Calculated properties

According to r2SCAN+SOC, the Ta-Nb-Mn-Fe compound Ta4Nb4MnFe (space group Cmmm, no. 65) (+2.4% uniaxial strain along [010], other dimensions held) has a density of states N(E) averaged over approximately EF ± 0.2 eV of 0.704 states/eV per atom and a uniaxial stress σ (positive in tension) of 6.736 GPa. According to PBEsol+SOC, LaCoNiAs2 (lanthanum cobalt nickel arsenide) (space group I-4m2, no. 119) (-1% uniaxial strain along [001]) has a calculated band-gap energy of 0.00 eV. At the SevenNet-l3i5 (machine-learned potential) level, Ta4WRu3 (space group I4/mmm) shows a compression modulus of 234 GPa. At the DFT (r2SCAN) level, K2NaCaF6 (potassium sodium calcium fluoride) (space group Fm-3m, no. 225) (at 6 GPa) shows a density of states N(E) averaged over approximately EF ± 0.2 eV of 1.805 states/eV per atom. According to SevenNet-l3i5 (machine-learned potential), BaHN (space group I4mm) has a GH of 20.26 GPa, a VRH Young's modulus of 50.98 GPa, a C11 of 63.83 GPa, a C12 of 15.74 GPa, a C13 of 17.60 GPa and a C33 of 91.08 GPa. According to rVV10, S5SeW2Zr (space group Cm, no. 8) (+2.25% biaxial strain in the (001) plane) has a min. optical phonon freq. at Γ (imag. as negative) of 53.33 1/cm. At the DFT (r2SCAN) level, Be2Mg2OTe3 (space group P-4m2, no. 115) shows a heat of formation of -0.76 eV atom⁻¹. At the DFT (r2SCAN) level, HgSeSnTe (space group Cm, no. 8) shows a calculated lowest direct bandgap of 1.007 eV.